Simulation summary

* pristine (100) surface of TiN, reaction MoCp2H2 → MoH2(C5H5)* + C5H5* (MoCp2H2 = bis(cyclopentadienyl)dihydridomolybdenum) at a full inhibitor layer of bis(dimethylamino)dimethylsilane (bound by SiMe2(NMe2)2 → SiC4H12N* + C2H6N*; 1.1 per nm²), 1.78 nm² surface unit cell: r²SCAN+rVV10 Bader net atomic charge of the reacting Ti at the saddle point 1.86 e, Bader net atomic charge of the reacting N at the saddle point -1.73 e, Bader net atomic charge of the reacting Mo at the saddle point 1.25 e